First-principles data

[r2SCAN+rVV10] BaZrO₃ (perovskite), pseudomorphic (111) layer, equibiaxial strain 0%, crystal symmetry C2/m (remark: not checked against measurements; its symmetry isn't settled): theoretical electronic band gap = 3.74 eV
[HSE06 on r2SCAN+rVV10 geometries] Ca-substituted polar orthorhombic Hf₀.₅Zr₀.₅O₂ with Ca on 3.12% of cation sites and 1.56% of the O sites vacant to compensate it, biaxially strained (+3%) (001) film, single Zr₁₆Hf₁₅CaO₆₃ SQS, coherent polarization reversal by exchange of the polar and nonpolar spacer layers: theoretical electronic band gap (at the transition state) = 5.11 eV
[HSE06 on r2SCAN+rVV10 geometries] La,Ti-codoped polar orthorhombic (Pca2_1) Hf₀.₅Zr₀.₅O₂ with La on 6.25% and Ti on 3.12% of the cation sites and compensating vacancies on 1.56% of the O sites, stress-free, single Zr₁₅Hf₁₄La₂TiO₆₃ special quasirandom structure, collective polarization reversal through the nonpolar tetragonal intermediate: theoretical electronic band gap (at the transition state) = 4.80 eV
[HSE06 on r2SCAN+rVV10 geometries] α-PbO₂-type TiO₂ with 1 Zn substituted for Ti and 1 O vacancy per 12 formula units, lowest-energy configuration found, zero stress, space group P1 (remark: not checked against measurements; the α-PbO2-type cell's phonons weren't tested): theoretical electronic band gap = 4.23 eV
[HSE06 on r2SCAN+rVV10 geometries] silicon-doped ZrO₂, monoclinic P21/c polymorph, 6.25% cation-site doping, -2% biaxial strain relative to the polar phase's (111) plane, lowest-energy orientation for this phase, one Zr₃₀Si₂O₆₄ SQS cell (remark: not checked against measurements; the monoclinic phase is strongly distorted): theoretical electronic band gap (counting any defect levels) = 5.73 eV
[r2SCAN+rVV10] perovskite SrTiO3 with 7 Hf for Ti in 8 formula units, one quasi-random cell, stress-free, space group P-1 (remark: not checked against measurements): theoretical electronic band gap = 3.58 eV
[HSE06 on r2SCAN+rVV10 geometries] monoclinic (P21/c) Hf0.5Zr0.5O2 with Ge on 18.8% of the cation sites, stress-free, one quasi-random Hf13Zr13Ge6O64 cell (remark: not checked against measurements; the monoclinic phase is strongly distorted): theoretical electronic band gap (counting any defect levels) = 5.17 eV
[HSE06 on r2SCAN+rVV10 geometries] polar orthorhombic (Pca21) Hf0.5Zr0.5O2 with Er on 18.8% of the cation sites and compensating vacancies on 4.69% of the O sites, stress-free, one quasi-random Hf13Zr13Er6O61 cell (remark: not checked against measurements; the polar phase is strongly distorted; a more distorted form of the stress-free polar phase is lower; 4f levels left out): theoretical electronic band gap (counting any defect levels) = 5.37 eV
[HSE06 on r2SCAN+rVV10 geometries] rock salt Al0.75Sc0.25N with B on 8.33% of the cation sites, stress-free, one quasi-random Al32Sc12B4N48 cell (remark: this method missed its lab check): theoretical electronic band gap (counting any defect levels) = 3.11 eV
[LDA] Y-substituted polar orthorhombic Hf₀.₅Zr₀.₅O₂ with Y on 6.25% of cation sites and 1.56% of the O sites vacant to compensate it, -3% biaxial strain relative to the polar phase's (001) plane, lowest-energy orientation for this phase, one Hf₁₅Zr₁₅Y₂O₆₃ SQS cell (remark: not checked against measurements): theoretical electronic band gap (counting any defect levels) = 3.39 eV
[HSE06 on r2SCAN+rVV10 geometries] Ca-substituted polar orthorhombic HfO₂ with Ca on 3.12% of cation sites and 1.56% of the O sites vacant to compensate it, +3% biaxial strain relative to the polar phase's (111) plane, lowest-energy orientation for this phase, one Hf₃₁CaO₆₃ SQS cell (remark: not checked against measurements): theoretical electronic band gap (counting any defect levels) = 5.29 eV
[HSE06 on r2SCAN+rVV10 geometries] Sc,Ta co-doped antipolar orthorhombic Pbca ZrO₂ with 6.25% Sc and 6.25% Ta on the cation sites, unstressed, disorder represented by a single Zr₂₈Sc₂Ta₂O₆₄ quasirandom cell (remark: not checked against measurements): theoretical electronic band gap (counting any defect levels) = 5.24 eV
[HSE06] P21/c-phase Hf₀.₅Zr₀.₅O₂ doped with silicon (3.12% of cations) and containing uncompensated oxygen vacancies (3.12% of oxygen sites), unstressed, disorder represented by a single Zr₁₆Hf₁₅SiO₆₂ quasirandom cell (remark: not checked against measurements): theoretical electronic band gap (counting any defect levels) = 1.54 eV
[PBEsol] Ga-substituted polar orthorhombic Hf₀.₅Zr₀.₅O₂ with Ga on 6.25% of cation sites and 1.56% of the O sites vacant to compensate it, (111) thin film under +2% biaxial strain, one quasirandom Hf₁₅Zr₁₅Ga₂O₆₃ supercell (remark: not checked against measurements): theoretical electronic band gap (counting any defect levels) = 3.52 eV
[HSE06 on r2SCAN+rVV10 geometries] wurtzite-structure AlN with 8.33% of its cation sites occupied by La, (0001) film with ε_xx = ε_yy = +3% in the film plane, one Al₄₄La₄N₄₈ SQS supercell, all dipoles reversed together via the layered hexagonal structure: theoretical electronic band gap (at the transition state) = 3.53 eV
[r2SCAN] monoclinic HfO₂, space group P21/c, with Mg on 6.25% and Ta on 12.5% of cation sites, unstressed, disorder represented by a single Hf₂₆Ta₄Mg₂O₆₄ quasirandom cell (remark: not checked against measurements): theoretical electronic band gap (counting any defect levels) = 4.05 eV
[HSE06 on r2SCAN+rVV10 geometries] (001) superlattice composed of the perovskites SrTiO₃ and BaTiO₃, 3 and 1 cation planes in turn, stress-free, space group Cm (remark: not checked against measurements; its symmetry isn't settled): theoretical electronic band gap = 3.48 eV
[HSE06 on r2SCAN+rVV10 geometries] wurtzite Al₀.₇₅Sc₀.₂₅N doped with O (12.5% of anion sites), charge-compensated by cation vacancies (4.17% of cation sites), zero stress, one Al₃₄Sc₁₂N₄₂O₆ SQS supercell, coherent switching path through the planar layered-hexagonal structure: theoretical electronic band gap (at the transition state) = 3.45 eV
[r2SCAN+rVV10] monoclinic (P21/c) HfO2 with Al on 12.5% of the cation sites and compensating vacancies on 3.12% of the O sites, stress-free, one quasi-random Hf28Al4O62 cell (remark: not checked against measurements): theoretical electronic band gap (counting any defect levels) = 4.44 eV
[HSE06] polar o-ZrO₂ with 12.5% of the cations replaced by Te, unstressed, disorder represented by a single Zr₂₈Te₄O₆₄ quasirandom cell (remark: not checked against measurements): theoretical electronic band gap (counting any defect levels) = 4.22 eV
[LDA] non-polar Pbcn phase of HfO₂ with 6.25% of the cations replaced by Sc and 1.56% of the O sites vacant for charge compensation, -3% biaxial strain relative to the polar phase's (001) plane, lowest-energy orientation for this phase, one Hf₃₀Sc₂O₆₃ SQS cell (remark: not checked against measurements): theoretical electronic band gap (counting any defect levels) = 3.86 eV
[PBEsol] Co-substituted polar orthorhombic ZrO₂ with Co on 3.12% of cation sites and 1.56% of the O sites vacant to compensate it, unstressed, disorder represented by a single Zr₃₁CoO₆₃ quasirandom cell (remark: not checked against measurements): theoretical electronic band gap (counting any defect levels) = 0.74 eV
[HSE06 on r2SCAN+rVV10 geometries] Pca2₁ ZrO₂ with 3.12% Al on cation sites and 1.56% F on anion sites, zero stress, single Zr₃₁AlO₆₃F SQS, lowest-energy unconstrained switching path found, 32 f.u. reversed: theoretical electronic band gap (at the transition state) = 5.73 eV
[HSE06 on r2SCAN+rVV10 geometries] wurtzite AlN with Gd on 16.7% of the cation sites, (0001) film at 0% biaxial strain, one quasi-random Al40Gd8N48 cell, uniform polarization reversal through the layered hexagonal structure (remark: 4f levels left out): theoretical electronic band gap (at the transition state) = 3.15 eV
[HSE06 on r2SCAN+rVV10 geometries] CdHfO₃ (4H), sp. gr. P1, zero external stress (remark: not checked against measurements; the 4H hexagonal cell's phonons weren't tested): theoretical electronic band gap = 3.83 eV
[r2SCAN] planar-constrained hexagonal h-AlN with 12.5% of the cations replaced by B, unstressed, disorder represented by a single Al₄₂B₆N₄₈ quasirandom cell (remark: the same calculation in HSE06 missed its lab check): theoretical electronic band gap (counting any defect levels) = 3.73 eV
[PBEsol] rutile TiO2, (110) film strained 50% of the way to the lattice of RuO2, space group Cmm2 (remark: not checked against measurements): theoretical electronic band gap = 1.94 eV
[HSE06 on r2SCAN+rVV10 geometries] wurtzite-structure AlN with 20.8% of its cation sites occupied by Sc, zero stress, one Al₃₈Sc₁₀N₄₈ SQS supercell, coherent switching path through the planar layered-hexagonal structure: theoretical electronic band gap (at the transition state) = 3.43 eV
[HSE06 on r2SCAN+rVV10 geometries] zinc blende ZnO, stress-free (remark: this method missed its lab check): theoretical electronic band gap = 2.44 eV
[HSE06 on r2SCAN+rVV10 geometries] polar orthorhombic (Pca21) Hf0.5Zr0.5O2 with Ca on 6.25% of the cation sites and compensating vacancies on 3.12% of the O sites, stress-free, one quasi-random Hf15Zr15Ca2O62 cell, uniform polarization reversal with oxygen crossing the cation planes, through Pbcm: theoretical electronic band gap (at the transition state) = 4.92 eV
[HSE06 on r2SCAN+rVV10 geometries] polar orthorhombic (Pca21) ZrO2 with Ge on 3.12% of the cation sites, stress-free, one quasi-random Zr31GeO64 cell, uniform polarization reversal with the polar and spacer layers swapping roles: theoretical electronic band gap (at the transition state) = 5.75 eV
[HSE06 on r2SCAN+rVV10 geometries] monoclinic (P21/c) Hf0.5Zr0.5O2 with Ba on 3.12% of the cation sites and compensating vacancies on 1.56% of the O sites, stress-free, one quasi-random Zr16Hf15BaO63 cell (remark: not checked against measurements): theoretical electronic band gap (counting any defect levels) = 5.37 eV